DFT results

| compound | functional | minimum distance across the interface d<sub>min</sub> [Å] | dipole potential step across the interface [eV] |
|---|---|---|---|
| Zr<sub>5</sub>Si<sub>3</sub>(10-10)/rhombohedral MoS<sub>2</sub>(0001) | r2SCAN+rVV10 | 2.53 | -1.20 |
| TaO<sub>2</sub>(101)/Mg<sub>4</sub>Nb<sub>2</sub>O<sub>9</sub>(0001), fit 2 | r2SCAN+rVV10 | 1.96 | 1.06 |